{"compound": "Al", "space_group": "Fm-3m", "system": "randomly placed Ga atoms on Al sites, 25.0 per 100 lattice sites", "method": "DFT-PBEsol", "remark": "a cell changed shape, which a film might not allow", "typical distance from Ga to the nearest Ga [Å]": 2.86, "typical distance from Ga to the nearest Al [Å]": 2.82, "typical distance from Al to the nearest Al [Å]": 2.82}